Calculated properties

At the PBE level, a (001) film of Co2Ni2Cu (about 12 Å thick (on the ordered crystal's own axes), with Ru for the outermost Co) shows a density of electronic states g(E) within roughly 0.2 eV on either side of the Fermi level of 1.277 states/eV per atom, a spin polarisation near the Fermi level of -39.13 % and a maximum atom-resolved spin moment of 1.670 μ_B.
According to PBEsol, the (11-20) surface of GaAlP2 (R3m) (5.8 Å film) has an E_surf of 1.00 J/m2.
According to r2SCAN, gallium at the silicon position in tetragonal WSi2 (1 out of 18) (remark: doubtful: it includes the strain energy of another functional's geometry) has a substitution energy E_sub of 0.55 eV.
According to CHGNet 0.3.0 (machine-learned potential), ordered Cd0.5Hg0.5S0.75Se0.25 (No. 156) has a volume of 27.5 Å³/atom.